DFT results

Compound	Space group	Method	Energy separation to the next conduction band at the CBM [eV]	Smallest energy separation to the next band among states near the valence band maximum [eV]	Hole effective mass in the lightest direction [m₀]	Highest hole effective mass in any crystal direction [m₀]	abs(Ev↑ − Ev↓) [eV]	Energy separation to the next band at the valence band maximum [eV]
monoclinic PbBiHfO₄Cl	P2₁/c	r2SCAN+rVV10	0.50	0.15	3.73	27.49	0.00	0.39